First-principles data

r2SCAN ΔSCF on r2SCAN+rVV10 geometries run on bare Co(0001), surface Co atom (bonded to 9 Co, and to F of the adsorbate; 0.2 Å above the adsorbate-free surface's top heavy atom; one of 6 alike) beside reacted MoF6 (split into F5Mo (on Co) and F (on Co)), coverage 1.19 per nm² (remark: its lab check passed, but had no case like this; other products may be lower; about the mean of a spin-split line) finished: XPS chemical shift of Co 2p3/2 from the substrate component = -0.18 eV, Co 2p3/2 XPS shift due to initial-state effects, measured from the substrate's own peak = -0.15 eV, relaxation contribution to the Co 2p3/2 chemical shift with respect to the substrate peak = -0.03 eV
PBEsol ΔSCF on r2SCAN+rVV10 geometries run on adsorbate-free CoSi₂(111) cut to expose an intact Si-Co-Si sandwich layer, surface Co atom (bonded to 7 Si, and to C of the adsorbate; 0.4 Å below the adsorbate-free surface's top heavy atom) beside reacted CF3COOH (split into OH (on Co and Si) and C2F3O (on Co and Si)), adsorbed at an areal density of 0.91/nm² (remark: its lab check passed, but had no case like this; other products may be lower) finished: XPS chemical shift of Co 2p3/2 from the substrate component = 0.44 eV